Calculated properties

free-standing (100) slab of monoclinic (P21/c) Hf₀.₅Zr₀.₅O₂ with 6 cation layers, Hf and Zr in alternate planes, with 2 H2O taken up on each face per 27 Å² cell | r2SCAN+rVV10 (remark: not checked against measurements; sensitive to the arrangement of H; the k-mesh can miss a band edge) | bulk-referenced electron affinity (average of the two surfaces) 2.49 eV
free-standing (100) slab of monoclinic (P21/c) HfO₂ with 6 cation layers, with 2 × (O added as a peroxide) on each face per 27 Å² cell | HSE06 on r2SCAN+rVV10 geometries (remark: not checked against measurements; the k-mesh can miss a band edge) | bulk-referenced electron affinity (average of the two surfaces) 4.58 eV
free-standing (111) slab of monoclinic (P21/c) ZrO₂ with 8 cation layers, in-plane lattice relaxed, with areas as cut, bare | one-shot HSE06 on r2SCAN+rVV10 orbitals and geometries (remark: not checked against measurements; the k-mesh can miss a band edge) | bulk-referenced electron affinity (average of the two surfaces) 2.64 eV